With DFT-PBEsol, we obtain for Ti2TaAl (P4/mmm) a compression modulus of 134 GPa. Calculations on Ca3Se4Sn (P4/mmm) with DFT-PBEsol yield a compression modulus of 53 GPa. With DFT-PBEsol, we obtain for GaPt2 (P6_3/mmc) a compression modulus of 226 GPa. With SevenNet-l3i5+D3(BJ) (machine-learned potential), we obtain for Ga2Mg2O2Se3 (P-3m1) a compression modulus of 38 GPa. With DFT-PBEsol, we obtain for MgScZr (I4mm) a compression modulus of 61 GPa. Calculations on Hf2S4Se2Sn (P3m1) with SevenNet-l3i5+D3(BJ) (machine-learned potential) yield a compression modulus of 39 GPa. With MACE-MPA-0 (machine-learned potential), we obtain for Au6MnZn (C2/m) a compression modulus of 124 GPa. Calculations on Ni8Si (I4/mmm) with DFT (r2SCAN) yield a compression modulus of 225 GPa.